Simulation summary

revTPSS run on monoclinic FeNiPd₂ (#10), pressure: 8 GPa finished: total magnetic moment per atom = 1.1 μB/atom
PBEsol+SOC run on trigonal B₂BaBe₂F₂NiO₆ (#147) finished: total magnetic moment per atom = 0.1 μB/atom
r2SCAN run on monoclinic Ag₂Co₃Cu₂ (#8), pressure: 5 GPa finished: total magnetic moment per atom = 0.8 μB/atom
v2-sregTM run on tetragonal MoNi₂Rh (#123) finished: total magnetic moment per atom = 0.2 μB/atom
PBEsol run on tetragonal AgErTe₂ (#113), pressure: 4 GPa finished: total magnetic moment per atom = 0.7 μB/atom
r2SCAN run on tetragonal FeO₄P (#88), pressure: 6 GPa finished: total magnetic moment per atom = 0.8 μB/atom
PBEsol+SOC run on Mn2CoCd (F-43m) (remark: not the ground state) finished: total magnetic moment per atom = 1.8 μB/atom
r2SCAN run on HfFeSb (P63mc) finished: total magnetic moment per atom = 0.5 μB/atom
r2SCAN run on tetragonal B₂Co₉Ge₄ (#121), uniaxially strained by +3% along [001] finished: total magnetic moment per atom = 0.5 μB/atom
PBEsol run on Ni5Co2Pt4 (Cm), on the lattice of Ni5Co2Cu4 finished: total magnetic moment per atom = 0.7 μB/atom
PBEsol run on orthorhombic CrNi₂Rh (#22), +1.2% (001) biaxial strain (remark: doubtful: it relaxed to a cell whose proportions differ from the given one's by over 8%) finished: total magnetic moment per atom = 0.0 μB/atom
r2SCAN run on rhombohedral Co₄NbTi₃ (#166) finished: total magnetic moment per atom = 0.6 μB/atom
r2SCAN run on Co5Al3 (P3m1), on the lattice of Cu5Al3 finished: total magnetic moment per atom = 1.0 μB/atom
LDA run on monoclinic C₃CoS₆Ta₆ (#12) finished: total magnetic moment per atom = 0.1 μB/atom
PBEsol run on tetragonal Al₄Co₃ (#139), -0.75% (001) biaxial strain finished: total magnetic moment per atom = 0.3 μB/atom
HSE06 run on tetragonal Bi₂MnSr (#119), pressure: 3 GPa finished: total magnetic moment per atom = 0.0 μB/atom
HISS run on trigonal Ba₂Fe₃O₉Sr (#164) finished: total magnetic moment per atom = 0.8 μB/atom
r2SCAN-L run on cubic Ca₃IrO₆ (#225) (remark: doubtful: the run may have ended in a false, metastable or unconverged electronic or spin state) finished: total magnetic moment per atom = 0.0 μB/atom
PBEsol run on Sr4Cr3O10 (I4/mmm), -0.8% biaxial strain in the (001) plane (remark: not the ground state) finished: total magnetic moment per atom = 0.3 μB/atom
PBEsol run on trigonal BaCoO₆Sc (#149), constrained to the BaScIrO₆ lattice finished: total magnetic moment per atom = 0.4 μB/atom
OFR2 run on rhombohedral KPrS₂ (#166) finished: total magnetic moment per atom = 0.5 μB/atom
rev-vdW-DF2 run on TiMo3S2Se4Te2 (P3m1) finished: total magnetic moment per atom = 0.0 μB/atom
PBEsol run on ScVO3 (Pnma), +0.5% uniaxial strain along [010] finished: total magnetic moment per atom = 0.4 μB/atom
PBEsol+SOC run on tetragonal Co₅CuP (#123) finished: total magnetic moment per atom = 0.9 μB/atom